Computed values

Formula; Case; Method; r_min(Si–Ru) measured from the solute [angstrom]; Si solute charge from Bader analysis [e]; Voronoi cell volume of the Si solute [Å^3]
hcp-Ru STGB (11-24)[1-100] with Si solute; solute at its minimum-energy site, area per solute 0.65 nm²; r2SCAN; 2.27; 0.99; 11.4